Computed values

optB88-vdW on rev-vdW-DF2 geometries gives an ordered monolayer of the thiol C10H5F17S (R-SH → RS* + ½ H2, R = 1H,1H,2H,2H-perfluorodecyl) on clean aluminum (111) surface (molecular coverage 3.63 nm⁻², 1 per periodic cell) (remark: not checked against measurements; a thicker slab binds a little more weakly) a ΔE_rxn per molecule (vs uncoated surface + gas, negative if favourable) of -2.36 eV.

LC-ωPBE-D3(BJ)/SMD//B3LYP-D4 gives the aqueous reaction of HF with Si(NH2)3–NH2 (a molecular model of silicon nitride) to cleave the Si–N linkage (1 M etchant, no further explicit water, associative pathway, an alternative to the lowest one found) (remark: this method missed its lab check; ωB97M-V's Si-N barriers are far below those from measured etch rates) a Gibbs energy of activation at 25 °C taken as the largest increase from the reactants or any preceding minimum of 37.2 kJ/mol.

RPBE//rev-vdW-DF2 predicts that CCHCH2CHCCHCHCO/Pt(111) (remark: the same calculation in rev-vdW-DF2 missed its lab check) has a formation energy taking CH4(g), H2O(g) and H2(g) as reference states of 10.94 eV.

PBEsol on r2SCAN geometries gives Au in solid solution in WC (P-6m2) (chemical potentials bounded by the elemental phases or spontaneous vacancy formation, competing compounds not considered) (remark: the same calculation in r2SCAN missed its lab check; this route is in doubt) an activation energy for C-vacancy-mediated diffusion at equilibrium under W-rich conditions, referenced to the most stable site of 9.03 eV and an equilibrium Ea for C-vacancy-assisted diffusion from the ground-state site, C-rich of 10.50 eV.

GGA-PBEsol predicts that anatase TiO2 with 1 La for Ti and 1 Cl for O in 16 formula units (lowest arrangement found, stress-free, space group P1, the ideal anatase cell's axes a ≤ b) (remark: the same calculation in PBEsol on the r2SCAN+rVV10 structure missed its lab check) has an a-axis high-frequency permittivity ε∞ of 6.06, a high-frequency dielectric constant along b of 5.87 and an ε^∞_cc of 5.56.

r²SCAN gives an As atom occupying an O lattice site (AsO) in monoclinic ZrO2 (P21/c) (O sublattice position coordinated by 3 Zr atoms, mean separation 2.09 Å, total spin magnetization 1 μB (charge state 0), 0 μB (charge state -1)) (remark: it has rearranged away from the named sites; one charge is never the lowest (negative U)) a configuration coordinate displacement ΔQ for the 0/-1 transition of 2.09 amu^½ Å and a max. atomic displacement, 0/-1 of 0.14 Å.

optB88-vdW//rev-vdW-DF2 gives the reaction cyclo[CH2CH2CHCHCH]* → CpH* + H* on Si-terminated Mo5Si3(110) (remark: not checked against measurements) a ΔEr (each adsorbed species calculated separately) of -0.30 eV.

r2SCAN ΔSCF gives a C atom occupying an O lattice site adjacent to the Li interstitial (C_O–Li_i) in β-Ga2O3 (charge -1, on the O site with 4 Ga at 1.87 to 2.07 Å, atom: Ga with 5 O at 1.92 to 2.20 Å, 1 C at 1.97 Å and 1 Li at 2.25 Å, 2.0 Å from the defect) (remark: such values missed their lab check, which had only other elements) a Ga 2p binding energy shift with respect to the corresponding site in the pristine bulk of -0.91 eV, a Ga 2p BE shift referenced to the mean over Ga sites in the pristine host of -0.96 eV, an initial-state term of ΔEB(Ga 2p) (defective minus perfect crystal, same site) of -0.57 eV and a screening contribution to the Ga 2p binding-energy shift with respect to the corresponding site in the pristine crystal of -0.34 eV.